Simulation summary

Crystal	Symmetry	System	Functional	Surface energy [J/m2]
Ta4Al2CN	P-3m1	(11-20) surface, 4.5 Å film	DFT-r2SCAN	2.57
Hf₂PdSi₂(100)	No. 71	thickness t = 5.7 Å	SevenNet-l3i5 (machine-learned potential)	1.92
NiAuIn₂(10-10)	No. 164	thickness t = 3.6 Å	DFT-r2SCAN	0.90
Au₃Ag(0001)	No. 194	thickness t = 4.8 Å	EAM (force field)	0.92